## densified amorphous SiO2 network, reaction Si-O + NH3 → Si-NH2 + H-O of one molecule with one Si-O bond, one representative site, d(Si–O) = 1.61 Å, ∠Si–O–Si = 148°, attacked Si bound to 4 O, leaving O to 2 Si
r²SCAN+rVV10 results
remark: the glass is a bond-switching model; other bonds change too
ΔZPE of reaction (vs. free molecule + bare glass): 0.14 eV

## bare monoclinic HfO2(-111), reaction SiMe3Cl → SiMe3* + Cl* (dissociative adsorption), A = 1.31 nm² per surface cell
r²SCAN+rVV10 results
remark: the product has a lower form
difference in zero-point energy between the product and the separated reactants (product minus reactants): 0.00 eV